DFT results

| crystal | symmetry | method | remark | result |
|---|---|---|---|---|
| AuGe | P63/mmc, hexagonal | DFT (r2SCAN) | - | mean Bader basin volume (Au) 21.7 Å³; mean Bader basin volume (Ge) 17.6 Å³ |
| Y2HfIr3 | P4/mmm | DFT (r2SCAN) | metallic, and in good metals electrons carry most of the heat | bulk over shear modulus 2.87; longitudinal sound speed 4.14 km/s; transverse sound speed 2.02 km/s; mean sound speed 2.27 km/s; Debye temperature 252 K; minimum lattice thermal conductivity 0.64 W/(m K) |
| SnW(PO4)2 | C2/m | r2SCAN+U | - | log moment slope with log volume 0.03; hydrostatic bulk modulus 57.4 GPa |
| PbCrO4 | Pnma | DFT (r2SCAN) | - | mean Bader charge (Pb) 1.59 e; mean Bader charge (Cr) 2.17 e; mean Bader charge (O) -0.94 e |